Relaxed structures from a DFT study of the etch step (*N)SiF3 + HF(g) + H2O(g) → *NH + H2O(g) + SiF4(g) (HF breaking the last Si-N back bond, with H2O as the proton's relay; once the site has reacted with 2 HF) on amorphous Si3N4 with 4.3 F and 4.3 NH per nm²

They can include metastable forms, forms that only their symmetry keeps from distorting, and reference structures, such as a clean host or a free molecule. Many lattices were held, and may come from another functional. Learned potentials proposed many of the starting structures, and made any amorphous part.

A slab (8 F, 23 H, 41 N, 1 O and 31 Si atoms), relaxed in r2SCAN+rVV10 with the first 39 atoms held:
104
Lattice="10.7284 0 0 0.5929 10.8538 0 0 0 25" pbc="T T F"
H 2.188 4.547 6
H 5.754 2.33 6.18
H 10.494 4.261 6.169
H 3.997 7.335 6.398
H 6.981 8.052 6.418
H 3.483 2.948 6.589
H 6.258 10.457 6.727
H 5.228 4.859 6.786
Si 1.007 4.577 6.898
H 1.956 8.568 7.009
H 10.335 1.802 7.179
N 3.734 6.919 7.282
Si 5.192 1.868 7.478
N 3.711 2.662 7.536
N 8.811 6.255 7.483
H 2.967 10.382 7.474
N 5.474 0.144 7.553
H 8.732 0.884 7.606
H 11.187 8.916 7.608
N 0.959 6.191 7.706
Si 7.428 7.49 7.714
N 8.138 0.096 7.828
Si 4.791 5.75 7.882
Si 2.231 7.385 7.867
N 10.335 8.554 8.019
N 1.193 3.546 8.275
Si 10.277 6.88 8.401
N 3.258 10.443 8.433
Si 10.619 2.415 8.501
N 6.178 6.616 8.522
Si 6.697 0.455 8.707
N 6.376 2.136 8.839
Si 2.889 3.427 8.774
Si 9.291 9.658 8.783
Si 8.696 4.95 8.914
N 7.897 8.588 8.904
N 9.094 3.269 8.985
N 3.942 4.813 9.137
N 2.371 7.853 9.543
N 0.531 1.148 9.597
Si 3.484 9.263 9.649
Si 2.249 0.786 9.657
Si 7.462 3.05 9.812
N 9.788 5.977 9.784
N 7.275 4.753 9.869
N 3.049 2.275 10.018
N 4.99 8.628 9.975
Si 6.642 8.931 10.019
Si 6.431 6.201 10.203
N 9.674 10.437 10.305
N 7.119 10.537 10.349
Si 3.946 5.071 10.827
Si 10.497 0.277 10.925
N 3.41 10.553 10.872
Si 1.998 7.068 11.099
N 7.043 7.599 11.086
N 5.033 6.267 11.231
N 2.316 5.342 11.281
N 7.679 2.519 11.428
Si 10.052 5.781 11.436
Si 8.457 10.316 11.517
Si 3.672 2.45 11.619
N 4.722 3.765 11.573
Si 4.762 7.923 11.596
N 0.402 7.091 11.716
N 10.491 4.126 11.775
N 0.988 9.78 11.766
N 3.089 7.991 12.114
N 4.731 1.248 12.221
N 10.104 1.37 12.187
Si 9.298 2.855 12.193
Si 1.41 4.246 12.319
Si 4.427 10.651 12.311
N 8.992 8.852 12.396
Si 6.423 1.735 12.492
H 5.068 4.057 12.484
N 8.738 6.017 12.51
Si 7.965 7.501 12.496
Si 10.679 8.578 12.481
N 2.289 2.799 12.592
N 5.334 9.208 12.611
N 7.264 0.309 12.864
Si 2.192 9.291 12.914
H 6.269 9.414 12.937
H 10.599 1.173 13.053
H 8.7 5.42 13.327
H 2.49 2.741 13.589
N 3.2 10.523 13.554
F 6.298 2.724 13.732
F 8.927 3.204 13.708
H 7.554 0.064 13.801
F 1.333 4.922 13.773
F 7.094 7.53 13.842
N 0.926 8.679 13.923
H 4.912 8.449 14.378
H 1.05 7.908 14.567
F 0.76 1.009 14.945
Si 2.252 0.466 14.985
F 3.142 1.757 15.167
F 5.829 10.695 15.265
O 4.847 8.402 15.355
H 5.491 9.806 15.464
H 5.465 7.707 15.608
F 2.95 10.454 16.284

A slab (8 F, 23 H, 41 N, 1 O and 31 Si atoms), relaxed in r2SCAN+rVV10 with the first 39 atoms held:
104
Lattice="10.7284 0 0 0.5929 10.8538 0 0 0 25" pbc="T T F"
H 2.188 4.547 6
H 5.754 2.33 6.18
H 10.494 4.261 6.169
H 3.997 7.335 6.398
H 6.981 8.052 6.418
H 3.483 2.948 6.589
H 6.258 10.457 6.727
H 5.228 4.859 6.786
Si 1.007 4.577 6.898
H 1.956 8.568 7.009
H 10.335 1.802 7.179
N 3.734 6.919 7.282
Si 5.192 1.868 7.478
N 3.711 2.662 7.536
N 8.811 6.255 7.483
H 2.967 10.382 7.474
N 5.474 0.144 7.553
H 8.732 0.884 7.606
H 11.187 8.916 7.608
N 0.959 6.191 7.706
Si 7.428 7.49 7.714
N 8.138 0.096 7.828
Si 4.791 5.75 7.882
Si 2.231 7.385 7.867
N 10.335 8.554 8.019
N 1.193 3.546 8.275
Si 10.277 6.88 8.401
N 3.258 10.443 8.433
Si 10.619 2.415 8.501
N 6.178 6.616 8.522
Si 6.697 0.455 8.707
N 6.376 2.136 8.839
Si 2.889 3.427 8.774
Si 9.291 9.658 8.783
Si 8.696 4.95 8.914
N 7.897 8.588 8.904
N 9.094 3.269 8.985
N 3.942 4.813 9.137
N 2.371 7.853 9.543
N 0.53 1.143 9.6
Si 3.485 9.258 9.64
Si 2.245 0.79 9.653
Si 7.463 3.05 9.803
N 9.789 5.972 9.782
N 7.271 4.745 9.855
N 3.06 2.267 10.01
N 4.991 8.633 9.991
Si 6.66 8.914 10.052
Si 6.447 6.195 10.197
N 9.676 10.414 10.325
N 7.12 10.538 10.351
Si 3.941 5.076 10.826
Si 10.484 0.292 10.942
N 3.408 10.554 10.881
N 7.124 7.548 11.042
Si 1.97 7.056 11.088
N 5.041 6.267 11.225
N 2.301 5.338 11.263
N 7.67 2.545 11.425
Si 10.03 5.801 11.441
Si 8.441 10.322 11.541
Si 3.654 2.455 11.623
N 4.701 3.772 11.588
Si 4.71 7.902 11.582
N 11.105 7.122 11.688
N 10.473 4.146 11.777
N 0.998 9.824 11.833
N 3.061 7.96 12.119
N 4.735 1.259 12.215
N 10.088 1.397 12.182
Si 9.286 2.877 12.194
Si 4.529 10.618 12.21
Si 1.394 4.242 12.306
N 8.974 8.873 12.443
Si 6.433 1.769 12.488
H 5.034 4.065 12.503
N 8.743 6.04 12.547
Si 7.942 7.515 12.509
Si 10.663 8.591 12.501
N 5.472 9.196 12.456
N 2.252 2.781 12.556
N 7.28 0.358 12.876
Si 2.183 9.247 12.94
H 10.636 1.222 13.026
H 8.736 5.45 13.369
H 5.725 9.068 13.433
H 2.35 2.654 13.566
F 6.274 2.751 13.731
F 8.903 3.223 13.706
N 3.412 10.302 13.672
H 7.636 0.142 13.796
F 1.338 4.928 13.754
F 7.04 7.516 13.842
N 0.926 8.622 13.934
H 3.998 9.608 14.183
F 0.949 0.845 14.488
H 1.041 7.827 14.55
Si 2.441 0.544 15.152
F 2.723 2.132 15.255
H 5.39 7.752 15.401
O 4.667 8.386 15.367
F 4.018 0.243 15.597
H 4.846 9.045 16.053
F 2.439 10.601 16.393

A slab (8 F, 23 H, 41 N, 1 O and 31 Si atoms), relaxed in r2SCAN+rVV10 with the first 39 atoms held:
104
Lattice="10.7284 0 0 0.5929 10.8538 0 0 0 25" pbc="T T F"
H 2.188 4.547 6
H 5.754 2.33 6.18
H 10.494 4.261 6.169
H 3.997 7.335 6.398
H 6.981 8.052 6.418
H 3.483 2.948 6.589
H 6.258 10.457 6.727
H 5.228 4.859 6.786
Si 1.007 4.577 6.898
H 1.956 8.568 7.009
H 10.335 1.802 7.179
N 3.734 6.919 7.282
Si 5.192 1.868 7.478
N 3.711 2.662 7.536
N 8.811 6.255 7.483
H 2.967 10.382 7.474
N 5.474 0.144 7.553
H 8.732 0.884 7.606
H 11.187 8.916 7.608
N 0.959 6.191 7.706
Si 7.428 7.49 7.714
N 8.138 0.096 7.828
Si 4.791 5.75 7.882
Si 2.231 7.385 7.867
N 10.335 8.554 8.019
N 1.193 3.546 8.275
Si 10.277 6.88 8.401
N 3.258 10.443 8.433
Si 10.619 2.415 8.501
N 6.178 6.616 8.522
Si 6.697 0.455 8.707
N 6.376 2.136 8.839
Si 2.889 3.427 8.774
Si 9.291 9.658 8.783
Si 8.696 4.95 8.914
N 7.897 8.588 8.904
N 9.094 3.269 8.985
N 3.942 4.813 9.137
N 2.371 7.853 9.543
N 0.529 1.136 9.587
Si 3.485 9.259 9.642
Si 2.242 0.791 9.651
Si 7.463 3.05 9.803
N 9.791 5.969 9.782
N 7.272 4.747 9.859
N 3.033 2.281 10.032
N 4.991 8.641 9.999
Si 6.66 8.918 10.049
Si 6.446 6.199 10.198
N 9.689 10.405 10.324
N 7.133 10.536 10.344
Si 3.945 5.082 10.825
Si 10.498 0.286 10.938
N 3.397 10.558 10.877
N 7.116 7.556 11.046
Si 1.976 7.061 11.092
N 5.04 6.274 11.225
N 2.309 5.341 11.273
N 7.68 2.535 11.42
Si 10.038 5.799 11.439
Si 8.455 10.324 11.536
Si 3.682 2.461 11.624
N 4.721 3.78 11.575
Si 4.72 7.912 11.594
N 11.108 7.122 11.683
N 10.494 4.145 11.782
N 0.994 9.825 11.855
N 10.133 1.419 12.15
N 3.066 7.964 12.125
N 4.762 1.251 12.173
Si 9.3 2.875 12.188
Si 4.513 10.633 12.21
Si 1.408 4.251 12.325
N 8.973 8.869 12.444
Si 6.452 1.758 12.482
H 5.083 4.073 12.478
N 8.747 6.036 12.54
Si 7.94 7.511 12.512
Si 10.665 8.585 12.507
N 5.446 9.21 12.482
N 2.321 2.813 12.643
N 7.355 0.392 12.88
Si 2.188 9.247 12.956
H 10.486 1.136 13.061
H 8.727 5.439 13.358
H 5.753 9.132 13.45
H 2.608 2.911 13.62
F 6.259 2.745 13.719
F 8.914 3.212 13.7
N 3.361 10.399 13.652
F 1.352 4.964 13.762
F 7.031 7.513 13.831
H 7.903 10.762 13.767
N 0.937 8.579 13.938
H 3.977 9.868 14.286
F 0.665 0.581 14.465
H 1.062 7.74 14.491
F 3.733 1.37 14.919
Si 2.171 0.84 15.024
O 5.986 10.083 15.238
H 5.032 0.1 15.466
F 1.738 2.292 15.578
H 6.166 9.641 16.074
F 2.869 10.698 16.258

A slab (8 F, 23 H, 41 N, 1 O and 31 Si atoms), relaxed in r2SCAN+rVV10 with the first 39 atoms held:
104
Lattice="10.7284 0 0 0.5929 10.8538 0 0 0 25" pbc="T T F"
H 2.188 4.547 6
H 5.754 2.33 6.18
H 10.494 4.261 6.169
H 3.997 7.335 6.398
H 6.981 8.052 6.418
H 3.483 2.948 6.589
H 6.258 10.457 6.727
H 5.228 4.859 6.786
Si 1.007 4.577 6.898
H 1.956 8.568 7.009
H 10.335 1.802 7.179
N 3.734 6.919 7.282
Si 5.192 1.868 7.478
N 3.711 2.662 7.536
N 8.811 6.255 7.483
H 2.967 10.382 7.474
N 5.474 0.144 7.553
H 8.732 0.884 7.606
H 11.187 8.916 7.608
N 0.959 6.191 7.706
Si 7.428 7.49 7.714
N 8.138 0.096 7.828
Si 4.791 5.75 7.882
Si 2.231 7.385 7.867
N 10.335 8.554 8.019
N 1.193 3.546 8.275
Si 10.277 6.88 8.401
N 3.258 10.443 8.433
Si 10.619 2.415 8.501
N 6.178 6.616 8.522
Si 6.697 0.455 8.707
N 6.376 2.136 8.839
Si 2.889 3.427 8.774
Si 9.291 9.658 8.783
Si 8.696 4.95 8.914
N 7.897 8.588 8.904
N 9.094 3.269 8.985
N 3.942 4.813 9.137
N 2.371 7.853 9.543
Si 2.263 0.793 9.649
N 0.54 1.162 9.606
Si 3.484 9.262 9.644
Si 7.464 3.051 9.803
N 9.793 5.97 9.785
N 7.27 4.747 9.86
N 3.093 2.257 9.998
N 4.99 8.639 10.01
Si 6.654 8.911 10.045
Si 6.438 6.198 10.201
N 9.674 10.44 10.317
N 7.119 10.531 10.344
Si 3.935 5.085 10.828
Si 10.504 0.296 10.924
N 3.404 10.552 10.866
N 7.12 7.553 11.042
Si 1.969 7.066 11.101
N 5.032 6.279 11.231
N 2.301 5.343 11.287
N 7.682 2.546 11.428
Si 10.028 5.797 11.445
Si 8.438 10.329 11.52
Si 3.664 2.445 11.631
N 4.674 3.785 11.611
Si 4.696 7.921 11.605
N 11.102 7.114 11.71
N 10.477 4.145 11.798
N 0.974 9.807 11.792
N 3.045 7.974 12.128
N 4.763 1.25 12.198
N 10.191 1.425 12.187
Si 9.308 2.877 12.192
Si 4.484 10.632 12.249
Si 1.407 4.257 12.347
N 8.967 8.881 12.438
Si 6.442 1.773 12.481
H 4.995 4.078 12.53
N 8.733 6.041 12.543
Si 7.936 7.521 12.505
Si 10.665 8.597 12.491
N 5.441 9.199 12.52
N 2.283 2.816 12.584
N 7.388 0.421 12.874
Si 2.197 9.324 12.92
H 10.009 0.92 13.05
H 1.8 2.073 13.078
H 8.721 5.455 13.367
H 5.496 9.071 13.53
N 3.259 10.541 13.495
F 6.27 2.761 13.726
F 8.925 3.154 13.726
H 7.919 10.764 13.744
F 1.291 4.989 13.774
F 7.067 7.511 13.864
N 0.929 8.687 13.933
H 1.068 7.87 14.516
H 3.572 10.468 14.458
F 9.66 0.374 15.213
F 0.796 2.111 15.158
H 6.243 8.473 15.466
O 5.653 9.229 15.578
Si 0.118 0.997 16.016
H 5.239 9.107 16.438
F 1.773 10.763 16.384
F 10.296 1.616 17.339

A slab (8 F, 23 H, 41 N, 1 O and 31 Si atoms), relaxed in r2SCAN+rVV10 with the first 39 atoms held:
104
Lattice="10.7284 0 0 0.5929 10.8538 0 0 0 25" pbc="T T F"
H 2.188 4.547 6
H 5.754 2.33 6.18
H 10.494 4.261 6.169
H 3.997 7.335 6.398
H 6.981 8.052 6.418
H 3.483 2.948 6.589
H 6.258 10.457 6.727
H 5.228 4.859 6.786
Si 1.007 4.577 6.898
H 1.956 8.568 7.009
H 10.335 1.802 7.179
N 3.734 6.919 7.282
Si 5.192 1.868 7.478
N 3.711 2.662 7.536
N 8.811 6.255 7.483
H 2.967 10.382 7.474
N 5.474 0.144 7.553
H 8.732 0.884 7.606
H 11.187 8.916 7.608
N 0.959 6.191 7.706
Si 7.428 7.49 7.714
N 8.138 0.096 7.828
Si 4.791 5.75 7.882
Si 2.231 7.385 7.867
N 10.335 8.554 8.019
N 1.193 3.546 8.275
Si 10.277 6.88 8.401
N 3.258 10.443 8.433
Si 10.619 2.415 8.501
N 6.178 6.616 8.522
Si 6.697 0.455 8.707
N 6.376 2.136 8.839
Si 2.889 3.427 8.774
Si 9.291 9.658 8.783
Si 8.696 4.95 8.914
N 7.897 8.588 8.904
N 9.094 3.269 8.985
N 3.942 4.813 9.137
N 2.371 7.853 9.543
N 0.539 1.157 9.6
Si 3.489 9.261 9.641
Si 2.26 0.79 9.655
Si 7.463 3.05 9.805
N 9.789 5.974 9.786
N 7.269 4.748 9.857
N 3.089 2.255 10.004
N 4.99 8.638 10.014
Si 6.657 8.912 10.049
Si 6.438 6.198 10.202
N 9.671 10.439 10.319
N 7.117 10.533 10.338
Si 3.937 5.08 10.828
Si 10.489 0.316 10.923
N 3.394 10.539 10.879
N 7.115 7.552 11.047
Si 1.98 7.054 11.084
N 5.029 6.278 11.229
N 2.301 5.34 11.273
N 7.681 2.549 11.426
Si 10.024 5.792 11.444
Si 8.429 10.346 11.527
Si 3.655 2.447 11.643
N 4.663 3.786 11.622
Si 4.708 7.918 11.61
N 11.114 7.111 11.693
N 10.48 4.15 11.792
N 0.959 9.819 11.805
N 3.041 7.969 12.125
N 4.757 1.253 12.204
N 10.193 1.439 12.18
Si 9.302 2.882 12.197
Si 1.404 4.264 12.342
Si 4.49 10.639 12.264
Si 10.642 8.591 12.413
N 8.966 8.878 12.419
Si 6.448 1.77 12.494
H 5 4.077 12.536
N 8.739 6.043 12.547
Si 7.933 7.517 12.514
N 5.443 9.205 12.517
N 2.268 2.818 12.594
N 7.373 0.413 12.877
Si 2.218 9.339 12.872
H 1.741 2.059 13.018
H 10.097 0.959 13.073
H 8.76 5.485 13.392
H 5.641 9.075 13.506
N 3.246 10.541 13.496
F 6.263 2.767 13.723
F 8.917 3.181 13.716
F 1.302 5.038 13.748
H 7.905 10.771 13.775
F 7.052 7.528 13.852
N 0.942 8.583 13.928
H 1.176 7.63 14.211
H 3.47 10.552 14.485
F 10.649 10.725 14.605
H 7.73 9.023 15.406
O 7.483 9.956 15.409
F 9.844 8.154 15.465
Si 10.868 9.407 15.523
H 8.046 10.333 16.1
F 1.551 9.249 16.252
F 10.095 10.076 16.788

A slab (8 F, 23 H, 41 N, 1 O and 31 Si atoms), relaxed in r2SCAN+rVV10 with the first 39 atoms held:
104
Lattice="10.7284 0 0 0.5929 10.8538 0 0 0 25" pbc="T T F"
H 2.188 4.547 6
H 5.754 2.33 6.18
H 10.494 4.261 6.169
H 3.997 7.335 6.398
H 6.981 8.052 6.418
H 3.483 2.948 6.589
H 6.258 10.457 6.727
H 5.228 4.859 6.786
Si 1.007 4.577 6.898
H 1.956 8.568 7.009
H 10.335 1.802 7.179
N 3.734 6.919 7.282
Si 5.192 1.868 7.478
N 3.711 2.662 7.536
N 8.811 6.255 7.483
H 2.967 10.382 7.474
N 5.474 0.144 7.553
H 8.732 0.884 7.606
H 11.187 8.916 7.608
N 0.959 6.191 7.706
Si 7.428 7.49 7.714
N 8.138 0.096 7.828
Si 4.791 5.75 7.882
Si 2.231 7.385 7.867
N 10.335 8.554 8.019
N 1.193 3.546 8.275
Si 10.277 6.88 8.401
N 3.258 10.443 8.433
Si 10.619 2.415 8.501
N 6.178 6.616 8.522
Si 6.697 0.455 8.707
N 6.376 2.136 8.839
Si 2.889 3.427 8.774
Si 9.291 9.658 8.783
Si 8.696 4.95 8.914
N 7.897 8.588 8.904
N 9.094 3.269 8.985
N 3.942 4.813 9.137
N 2.371 7.853 9.543
Si 2.267 0.79 9.645
N 0.543 1.165 9.609
Si 3.486 9.262 9.644
Si 7.466 3.05 9.8
N 9.791 5.972 9.788
N 7.268 4.746 9.859
N 3.1 2.251 9.991
N 4.987 8.634 10.005
Si 6.652 8.91 10.044
Si 6.435 6.198 10.202
N 7.112 10.533 10.339
N 9.666 10.455 10.315
Si 3.917 5.093 10.828
Si 10.499 0.296 10.921
N 3.416 10.555 10.866
N 7.108 7.554 11.044
Si 1.958 7.079 11.099
N 5.028 6.274 11.228
N 2.284 5.361 11.268
N 7.681 2.543 11.426
Si 10.017 5.812 11.453
Si 8.432 10.337 11.519
Si 3.628 2.443 11.636
Si 4.705 7.917 11.605
N 4.609 3.798 11.661
N 11.095 7.127 11.718
N 10.466 4.159 11.813
N 0.976 9.804 11.774
N 3.048 7.982 12.124
N 4.743 1.26 12.208
N 10.204 1.433 12.19
Si 9.302 2.882 12.203
Si 1.402 4.276 12.336
Si 4.491 10.632 12.257
N 8.955 8.886 12.424
Si 6.434 1.765 12.469
N 2.196 2.774 12.54
N 8.722 6.05 12.547
Si 7.917 7.528 12.517
Si 10.649 8.612 12.495
N 5.434 9.204 12.513
H 1.483 2.042 12.6
H 4.945 4.095 12.571
N 7.385 0.427 12.879
Si 2.193 9.311 12.908
H 10.114 0.96 13.087
H 8.733 5.483 13.385
H 5.613 9.091 13.508
N 3.272 10.505 13.528
F 6.268 2.767 13.721
F 8.903 3.156 13.729
H 7.763 10.709 13.692
F 1.355 5.01 13.76
F 7.023 7.525 13.84
N 0.916 8.733 13.93
H 1.022 7.982 14.601
Si 2.401 0.419 14.99
F 0.985 1.121 15.022
F 6.242 10.368 15.085
F 3.469 1.55 15.279
H 5.849 0.315 15.623
H 6.575 2.165 15.664
F 3.025 10.295 16.22
O 6.119 1.609 16.312
H 5.234 1.992 16.365

A slab (8 F, 23 H, 41 N, 1 O and 31 Si atoms), relaxed in r2SCAN+rVV10 with the first 39 atoms held:
104
Lattice="10.7284 0 0 0.5929 10.8538 0 0 0 25" pbc="T T F"
H 2.188 4.547 6
H 5.754 2.33 6.18
H 10.494 4.261 6.169
H 3.997 7.335 6.398
H 6.981 8.052 6.418
H 3.483 2.948 6.589
H 6.258 10.457 6.727
H 5.228 4.859 6.786
Si 1.007 4.577 6.898
H 1.956 8.568 7.009
H 10.335 1.802 7.179
N 3.734 6.919 7.282
Si 5.192 1.868 7.478
N 3.711 2.662 7.536
N 8.811 6.255 7.483
H 2.967 10.382 7.474
N 5.474 0.144 7.553
H 8.732 0.884 7.606
H 11.187 8.916 7.608
N 0.959 6.191 7.706
Si 7.428 7.49 7.714
N 8.138 0.096 7.828
Si 4.791 5.75 7.882
Si 2.231 7.385 7.867
N 10.335 8.554 8.019
N 1.193 3.546 8.275
Si 10.277 6.88 8.401
N 3.258 10.443 8.433
Si 10.619 2.415 8.501
N 6.178 6.616 8.522
Si 6.697 0.455 8.707
N 6.376 2.136 8.839
Si 2.889 3.427 8.774
Si 9.291 9.658 8.783
Si 8.696 4.95 8.914
N 7.897 8.588 8.904
N 9.094 3.269 8.985
N 3.942 4.813 9.137
N 2.371 7.853 9.543
N 0.533 1.151 9.601
Si 3.488 9.261 9.64
Si 2.252 0.791 9.652
Si 7.465 3.048 9.805
N 9.794 5.971 9.787
N 7.27 4.746 9.862
N 3.066 2.269 10.011
N 4.992 8.63 10.001
Si 6.659 8.912 10.048
Si 6.444 6.199 10.205
N 9.677 10.43 10.32
N 7.12 10.533 10.347
Si 3.944 5.078 10.822
Si 10.507 0.28 10.933
N 3.417 10.552 10.858
N 7.119 7.553 11.042
Si 1.968 7.073 11.1
N 2.31 5.344 11.284
N 5.035 6.273 11.257
N 7.688 2.529 11.424
Si 10.024 5.803 11.451
Si 8.445 10.326 11.53
Si 3.673 2.444 11.624
N 4.71 3.769 11.567
Si 4.701 7.929 11.598
N 11.108 7.11 11.725
N 10.478 4.147 11.796
N 0.996 9.793 11.793
N 3.051 7.974 12.129
N 4.752 1.25 12.221
N 10.171 1.407 12.181
Si 9.306 2.862 12.199
Si 4.487 10.625 12.239
Si 1.404 4.238 12.308
N 8.968 8.873 12.437
Si 6.448 1.761 12.491
H 5.085 4.027 12.476
N 8.728 6.038 12.544
Si 7.926 7.519 12.517
Si 10.665 8.6 12.505
N 5.443 9.202 12.513
N 2.282 2.8 12.569
N 7.375 0.406 12.885
Si 2.204 9.308 12.95
H 10.302 1.011 13.106
H 8.713 5.454 13.371
H 2.246 2.469 13.528
H 4.458 5.817 13.521
H 5.505 9.031 13.518
N 3.292 10.5 13.534
F 6.268 2.772 13.711
F 8.928 3.17 13.72
F 1.367 4.935 13.775
F 7.021 7.506 13.834
H 7.912 10.754 13.759
N 0.916 8.721 13.944
H 3.173 5.477 14.297
O 4.102 5.733 14.418
H 1.009 8.019 14.666
H 4.164 7.173 14.911
Si 3.001 0.107 15.119
F 4.204 8.128 15.101
F 2.696 1.658 15.288
F 5.127 10.816 15.459
F 2.711 10.24 16.189

A slab (8 F, 23 H, 41 N, 1 O and 31 Si atoms), relaxed in r2SCAN+rVV10 with the first 39 atoms held:
104
Lattice="10.7284 0 0 0.5929 10.8538 0 0 0 25" pbc="T T F"
H 2.188 4.547 6
H 5.754 2.33 6.18
H 10.494 4.261 6.169
H 3.997 7.335 6.398
H 6.981 8.052 6.418
H 3.483 2.948 6.589
H 6.258 10.457 6.727
H 5.228 4.859 6.786
Si 1.007 4.577 6.898
H 1.956 8.568 7.009
H 10.335 1.802 7.179
N 3.734 6.919 7.282
Si 5.192 1.868 7.478
N 3.711 2.662 7.536
N 8.811 6.255 7.483
H 2.967 10.382 7.474
N 5.474 0.144 7.553
H 8.732 0.884 7.606
H 11.187 8.916 7.608
N 0.959 6.191 7.706
Si 7.428 7.49 7.714
N 8.138 0.096 7.828
Si 4.791 5.75 7.882
Si 2.231 7.385 7.867
N 10.335 8.554 8.019
N 1.193 3.546 8.275
Si 10.277 6.88 8.401
N 3.258 10.443 8.433
Si 10.619 2.415 8.501
N 6.178 6.616 8.522
Si 6.697 0.455 8.707
N 6.376 2.136 8.839
Si 2.889 3.427 8.774
Si 9.291 9.658 8.783
Si 8.696 4.95 8.914
N 7.897 8.588 8.904
N 9.094 3.269 8.985
N 3.942 4.813 9.137
N 2.371 7.853 9.543
N 0.536 1.153 9.601
Si 3.49 9.261 9.636
Si 2.255 0.791 9.656
Si 7.464 3.049 9.806
N 9.792 5.974 9.786
N 7.271 4.746 9.861
N 3.072 2.268 10.013
N 4.993 8.638 10.001
Si 6.66 8.912 10.047
Si 6.44 6.197 10.201
N 9.674 10.438 10.316
N 7.118 10.534 10.346
Si 3.942 5.074 10.828
Si 10.504 0.285 10.926
N 3.413 10.544 10.864
N 7.11 7.554 11.045
Si 1.965 7.065 11.092
N 5.029 6.276 11.221
N 2.304 5.34 11.29
N 7.683 2.532 11.426
Si 10.021 5.799 11.448
Si 8.442 10.332 11.527
Si 3.671 2.447 11.632
N 4.703 3.776 11.597
Si 4.719 7.917 11.594
N 11.108 7.107 11.722
N 10.47 4.139 11.779
N 0.994 9.79 11.774
N 3.053 7.951 12.148
N 4.748 1.248 12.223
N 10.172 1.406 12.181
Si 9.303 2.861 12.195
Si 4.493 10.619 12.242
Si 1.392 4.232 12.311
N 8.968 8.876 12.424
Si 6.443 1.768 12.495
H 5.008 4.085 12.519
N 8.732 6.042 12.542
Si 7.926 7.521 12.517
Si 10.66 8.599 12.49
N 5.442 9.195 12.518
N 2.272 2.796 12.568
N 7.372 0.409 12.883
Si 2.197 9.318 12.93
H 10.256 0.992 13.103
H 8.696 5.447 13.36
H 2.185 2.423 13.508
H 5.51 9.02 13.524
N 3.296 10.485 13.538
H 3.317 6.552 13.59
F 6.266 2.761 13.729
F 8.929 3.169 13.718
F 1.294 4.91 13.779
F 7.046 7.523 13.845
H 7.905 10.754 13.754
N 0.913 8.732 13.931
O 3.795 6.114 14.323
H 0.993 8.039 14.663
H 3.134 5.562 14.759
H 4.335 7.37 15.028
Si 2.955 0.109 15.126
F 2.481 1.616 15.312
F 4.622 8.265 15.269
F 4.492 0.136 15.466
F 2.737 10.145 16.186

A slab (8 F, 23 H, 41 N, 1 O and 31 Si atoms), relaxed in r2SCAN+rVV10 with the first 39 atoms held:
104
Lattice="10.7284 0 0 0.5929 10.8538 0 0 0 25" pbc="T T F"
H 2.188 4.547 6
H 5.754 2.33 6.18
H 10.494 4.261 6.169
H 3.997 7.335 6.398
H 6.981 8.052 6.418
H 3.483 2.948 6.589
H 6.258 10.457 6.727
H 5.228 4.859 6.786
Si 1.007 4.577 6.898
H 1.956 8.568 7.009
H 10.335 1.802 7.179
N 3.734 6.919 7.282
Si 5.192 1.868 7.478
N 3.711 2.662 7.536
N 8.811 6.255 7.483
H 2.967 10.382 7.474
N 5.474 0.144 7.553
H 8.732 0.884 7.606
H 11.187 8.916 7.608
N 0.959 6.191 7.706
Si 7.428 7.49 7.714
N 8.138 0.096 7.828
Si 4.791 5.75 7.882
Si 2.231 7.385 7.867
N 10.335 8.554 8.019
N 1.193 3.546 8.275
Si 10.277 6.88 8.401
N 3.258 10.443 8.433
Si 10.619 2.415 8.501
N 6.178 6.616 8.522
Si 6.697 0.455 8.707
N 6.376 2.136 8.839
Si 2.889 3.427 8.774
Si 9.291 9.658 8.783
Si 8.696 4.95 8.914
N 7.897 8.588 8.904
N 9.094 3.269 8.985
N 3.942 4.813 9.137
N 2.371 7.853 9.543
N 0.531 1.146 9.595
Si 3.492 9.261 9.639
Si 2.249 0.787 9.657
Si 7.466 3.047 9.807
N 9.793 5.972 9.786
N 7.273 4.745 9.863
N 3.047 2.275 10.024
N 4.994 8.63 9.995
Si 6.659 8.916 10.049
Si 6.444 6.197 10.2
N 9.672 10.433 10.32
N 7.12 10.536 10.345
Si 3.945 5.078 10.825
Si 10.498 0.287 10.929
N 3.418 10.549 10.866
N 7.118 7.553 11.045
Si 1.971 7.06 11.091
N 5.039 6.271 11.232
N 2.306 5.339 11.273
N 7.691 2.527 11.426
Si 10.032 5.796 11.445
Si 8.443 10.337 11.534
Si 3.677 2.451 11.626
N 4.718 3.771 11.57
Si 4.71 7.912 11.591
N 11.11 7.11 11.716
N 10.485 4.141 11.787
N 0.988 9.798 11.789
N 3.059 7.959 12.119
N 4.749 1.254 12.223
N 10.159 1.404 12.18
Si 9.308 2.862 12.199
Si 1.407 4.247 12.319
Si 4.492 10.63 12.254
N 8.97 8.876 12.438
Si 6.446 1.763 12.497
H 5.076 4.062 12.475
N 8.738 6.037 12.544
Si 7.939 7.518 12.508
Si 10.664 8.598 12.494
N 5.442 9.201 12.491
N 2.296 2.804 12.603
N 7.367 0.406 12.891
Si 2.206 9.282 12.902
H 10.43 1.077 13.101
H 8.721 5.442 13.361
H 5.591 9.065 13.486
N 3.292 10.456 13.545
H 2.477 2.732 13.602
F 6.27 2.781 13.714
F 8.931 3.192 13.718
H 7.83 10.739 13.75
F 1.343 4.931 13.776
F 7.051 7.511 13.852
N 0.94 8.682 13.931
H 1.062 7.874 14.531
Si 2.397 0.356 15
F 0.916 0.9 15.1
F 3.324 1.612 15.226
F 6.133 10.433 15.203
H 5.766 9.588 15.481
O 5.007 8.234 15.635
H 5.547 7.452 15.791
H 4.328 8.275 16.317
F 3.176 10.26 16.254
